Ag2CdGeS4 in I-42m, (100) surface, 11.2 Å film by GGA-PBEsol => VBM depth below vacuum 6.20 eV
hexagonal lanthanum yttrium scandium oxide (La2YScO6) in P-6m2 by HSE => ΔH_mix relative to LaScO3 (P-6m2) and LaYO3 (P-6m2) 15.34 meV/atom
tetragonal Pt-Pd-Ni compound Pt3PdNi4 in P4mm, (110) face, 3.8 Å film by HSE (remark: doubtful) => E_vac − EF 5.05 eV
orthorhombic Sr-Y-In compound SrY3In2 in Pmc21, (110) face, 14.0 Å film by r²SCAN => theoretical band gap 0.00 eV
tetragonal Al-Ni-Cu compound AlNi6Cu in P4/mmm by HSE => DOS within ~0.4 eV of EF 0.394 states/eV per atom, spin polarization ratio near the Fermi energy -48.43 %, highest spin moment of any atom 0.686 μ_B
tetragonal Sr2Sb2Te in I4/mmm, (101) face, 16.6 Å film by r2SCAN+SOC => electron affinity (EA) 2.58 eV
trigonal lithium rhodium selenide (LiRhSe2) in P-3m1, (10-10) face, 16.3 Å film by PET-MAD-S 1.6 (machine-learned potential) => E_surf 0.79 J/m^2
tetragonal Hf-Pd-In compound HfPd12In3 in P4/mmm by WC => DOS within ~0.4 eV of EF 0.642 states/eV per atom
orthorhombic lead(II) oxide in Pnma, 2D form, 2 layers by HSE => electron affinity (EA) 2.24 eV
tetragonal RhSrGeSi2 in I4mm, neutral Rh vacancy, 25-atom cell, from the pure elements by optB88-vdW (remark: doubtful: it includes the strain energy of another functional's geometry) => E_f 2.80 eV
orthorhombic La-Sc-Ga compound LaSc2Ga4 in Immm, (100) face, 10.2 Å film by vdW-DF2 => DOS within ~0.2 eV of EF 0.953 states/eV per atom
cation-ordered rock salt lithium orthoniobate, Sc-on-Nb substitution, 1 in 4 by HSE => substitution energy E_sub 4.44 eV
orthorhombic In3AgAu2YCa2 in Amm2, (010) face, 6.8 Å film by HSE => E_vac − EF 2.99 eV
monoclinic cesium palladium telluride (CsPdTe) in C2/m, (010) face, 9.1 Å film by GGA-PBEsol => VBM depth below vacuum 4.15 eV
orthorhombic ditantalum silicide in Pnma, (100) face, 16.8 Å film by GGA-PBEsol => E_vac − EF 3.81 eV
tetragonal Y-Pt-Cu-Ga compound Y2PtCu4Ga3 in P-4m2, neutral Ga on the Y site, 30-atom cell, from the pure elements by PET-OMAD-S (machine-learned potential) => E_f 2.56 eV